DFT results

Formula, Space group, System, Functional, Remark, Result
cubic BAs, -, "copper at the boron position, global-minimum configuration found for each charge state", HSE06 hybrid DFT, not checked against measurements, "relaxation volume for q = -1, EF at the VBM 11.5 Å^3; V_rel (q = -1, EF = CBM) 12.5 Å^3; minimum dE_f/dε over defect orientations for biaxial tensile strain in the (001) plane, q = -1, EF at the VBM -239 meV/%; maximum dE_f/dε over defect orientations for biaxial tensile strain in the (001) plane, q = -1, EF at the VBM -118 meV/%; dE_f/dε for uniaxial stress ∥ [110] (ε > 0 in tension, q = -1, EF = E_VBM, min. over orientations) -117 meV/%; formation energy change per unit tensile strain under [110] uniaxial stress, highest value over orientations, q = -1, EF at the valence band maximum -58 meV/%"
HfO2, No. 29, "complex of aluminum at the hafnium position and silicon at the hafnium position, global-minimum configuration found for each charge state", DD-r2SCAN, not checked against measurements, "relaxation volume for q = -1, EF at the VBM 1.0 Å^3; V_rel (q = -1, EF = CBM) -0.9 Å^3; strain derivative of the defect formation energy, dE_f/dε, for biaxial tension in the (001) plane, q = -1, EF at the VBM -93 meV/%; ∂E_form/∂ε for [100] uniaxial loading with free lateral relaxation, tensile strain positive, charge -1, Fermi energy at the VBM -87 meV/%"
alpha-Al2O3, No. 167, "complex of chlorine at the oxygen position and zirconium at the aluminum position, global-minimum configuration found for each charge state", DD-r2SCAN, the spin is unsure; not checked against measurements, relaxation volume in charge state 0 24.3 Å^3
monoclinic ZrO2, No. 14, "complex of germanium at the zirconium position and nitrogen at the oxygen position, global-minimum configuration found for each charge state", r2SCAN meta-GGA, not checked against measurements, "relaxation volume for q = +3, EF at the VBM 0.6 Å^3; V_rel (q = +3, EF = CBM) 1.0 Å^3; strain derivative of the defect formation energy, dE_f/dε, for biaxial tension in the (001) plane, q = +3, EF at the VBM -65 meV/%; ∂E_form/∂ε for [100] uniaxial loading with free lateral relaxation, tensile strain positive, charge +3, Fermi energy at the VBM 0 meV/%"